DFT results

Task: estimate the r2SCAN-L result for cubic MgAgPdZn (space group F-43m).
Answer: density of states within about 0.2 eV of the Fermi level 0.328 states/eV per atom and mean Fermi velocity 11.00 10⁵ m/s

Task: estimate the PBEsol result for trigonal PdAg2 (space group P-3m1) (on the lattice of PdZn2).
Answer: density of states within about 0.2 eV of the Fermi level 0.326 states/eV per atom and mean Fermi velocity 8.831 10⁵ m/s

Q: What does HSE06 give for orthorhombic NiAu2Zn (space group Pmmm)?
A: The density of states within about 0.2 eV of the Fermi level is 0.348 states/eV per atom and the mean Fermi velocity is 8.460 10⁵ m/s.

Q: What does HSE03 give for Ba2GaAl7 (space group P-4m2) (remark: doubtful)?
A: The density of states within about 0.2 eV of the Fermi level is 0.184 states/eV per atom.

Task: estimate the rSCAN result for trigonal BaYZn2Ge2 (space group P-3m1) (on the lattice of BaCaZn2Ge2).
Answer: density of states within about 0.2 eV of the Fermi level 0.594 states/eV per atom

Task: estimate the LDA result for tetragonal Cu3Ga (space group I4/mmm).
Answer: density of states within about 0.2 eV of the Fermi level 0.295 states/eV per atom and mean Fermi velocity 11.09 10⁵ m/s

Task: estimate the GFN1-xTB (tight binding) result for tetragonal PbSiGe6 (space group I-4) (+3% biaxial strain in the (001) plane, other dimensions held).
Answer: density of states within about 0.2 eV of the Fermi level 0.031 states/eV per atom, energy relative to the unstrained cell 19.09 meV/atom and mean in-plane stress, positive in tension 3.636 GPa

Q: What does HSE06 give for tetragonal Ba2IrO4 (space group I4/mmm) (-1.5% uniaxial strain along [110])?
A: The density of states within about 0.2 eV of the Fermi level is 0.387 states/eV per atom, the energy relative to the unstrained cell is 2.012 meV/atom and the uniaxial stress, positive in tension is -2.840 GPa.

Q: What does revTPSS give for FeB-type titanium monosilicide (space group Pnma) (+1.12% shear strain between [100] and [010])?
A: The density of states within about 0.2 eV of the Fermi level is 0.289 states/eV per atom, the energy relative to the unstrained cell is 0.976 meV/atom and the shear stress is 1.923 GPa.

Task: estimate the r2SCAN result for orthorhombic RuRhAl (space group Cmcm) (on the lattice of RuCoAl).
Answer: density of states within about 0.2 eV of the Fermi level 0.998 states/eV per atom

Task: estimate the r2SCAN result for tetragonal TiAu2Zn (space group P4/mmm) (on the lattice of ScAu2Zn).
Answer: density of states within about 0.2 eV of the Fermi level 0.572 states/eV per atom, mean Fermi velocity 5.211 10⁵ m/s, spin polarisation near the Fermi level 24.16 %, largest spin moment on one atom 0.918 μB, Drude plasma energy (mean over directions) 5.335 eV and Drude plasma energy (in the basal plane) 5.358 eV

Task: estimate the SCAN result for cubic ScPtPdIn (space group F-43m).
Answer: density of states within about 0.2 eV of the Fermi level 0.432 states/eV per atom and mean Fermi velocity 7.221 10⁵ m/s